Calculated properties

Within HISS, a Ga dangling bond backed by two As atoms and one O atom near the Al2O3 interface with the cation-terminated (001) face of In0.5Ga0.5As (0.5 Å into the In0.5Ga0.5As from interface 1, the upper cation-terminated (001) face of In0.5Ga0.5As against Al2O3, total charge 0, reaction: among the atoms of Ga-H + HCl, a step that breaks Cl-H and forms In-Cl, Al-O and H-H) (remark: one path at one site in one model; the H2 is bound to the site; an end point may not be fully relaxed; the products have a lower arrangement; not checked against measurements) is found to have a reaction energy of -0.01 eV.